crystal	case	theory	remark	result
reduced-density amorphous InGaZnO4 (ρ = 5.53 g cm⁻³)	Ga atom (bonded to 4 O at 1.79 to 1.93 Å), defect-free, melt-quenched sample 5	HSE06 on r²SCAN geometries	such values missed their lab check; a learned potential made the glass	C_Q(⁷¹Ga) 26.6 MHz
the reaction Hf(N(CH3)2)(NH)* → Hf(N(CH3)2)N* + H* on Hf/N-terminated HfN(100)	-	rev-vdW-DF2	this method puts whole depositions too far uphill; the program warned about an electronic state	reaction energy with each species adsorbed separately 0.49 eV
lanthanum-doped Al0.67Sc0.33N, hexagonal BN-like polymorph with planarity enforced, 8.33% cation-site doping	no applied stress, one SQS realization with cell contents Al28Sc16La4N48	r²SCAN+rVV10	not checked against measurements	energy above the wurtzite phase 150.2 meV per formula unit
CHCHCCH adsorbed on Ni/Si-terminated NiSi(010) (axes b < a < c)	-	RPBE//rev-vdW-DF2	the same calculation in rev-vdW-DF2 missed its lab check	ΔEf [CH4(g)/H2(g) reference] 5.22 eV
substitutional Al on the Ru site in amorphous Ru72B28	mean of the per-site values	PBEsol on r²SCAN geometries	not checked against measurements; a learned potential made the glass	substitutional formation energy referenced to bulk Al and bulk Ru -1.08 eV
transition state of the gas-phase silylation Al(CH3CH(CH3)O)(CH3)2 + Si2H6 → Al(SiH3)(CH3)2 + SiH3OCH(CH3)2	S = 0 pathway	ωB97X-D3(BJ)	-	interatomic distance R(Al-O) of the cleaving bond 1.83 Å; Mayer bond order of the breaking Al–O bond 0.61; Si···Si distance (breaking bond) 2.53 Å; Mayer bond order of the breaking Si-Si bond 0.71; Al-Si distance (forming bond) 2.55 Å; Mayer's bond order for the nascent aluminum-silicon bond 0.39
w-Al0.67Sc0.33N(0001) capacitor (Pt(111) electrodes, shorted, V = 0)	8-cation-layer monodomain film, zigzag-chain ordering of the minority cation, abrupt interfaces, face-centered cubic platinum strained to match	r²SCAN+rVV10	not checked against measurements	lower principal misfit strain in the electrode fitted to the film (+ tensile, − compressive) 1.3 %; maximum principal strain of the electrode matched to the film (tensile positive) 1.8 %
bare Ru(0001) against SiOCH (modelled by methylated amorphous SiO2 with 2.8 Si-CH3 and 1.4 OH per nm²)	initial uptake of (1,3-cyclohexadiene)(p-cymene)ruthenium after the inhibitor aniline (100 Pa; a layer with a one-molecule gap in each cell wherever it stays), precursor supplied at 10 Pa	transition-state theory on r²SCAN+rVV10 (no better than guessing on published processes)	this method missed its lab check on sticking probabilities; first steps on ideal surfaces, not a film's selectivity; one patch of a glass that a learned potential made; the limits are for a further step that takes 1 s or no time; the slab may have a lower form; this approach missed its lab check on selectivity; uptake on Ru(0001) may be too high; uptake on SiOCH is rough	lower limit of log10 of the uptake-rate ratio Ru(0001)/SiOCH at 150 °C 8.4; lower limit of log10 of the uptake-rate ratio Ru(0001)/SiOCH at 250 °C 8.2; lower limit of log10 of the uptake-rate ratio Ru(0001)/SiOCH at 350 °C 8.0; upper estimate of log10 of the uptake rate on Ru(0001) relative to SiOCH at 150 °C 13.7; upper estimate of log10 of the uptake rate on Ru(0001) relative to SiOCH at 250 °C 15.0; upper estimate of log10 of the uptake rate on Ru(0001) relative to SiOCH at 350 °C 15.8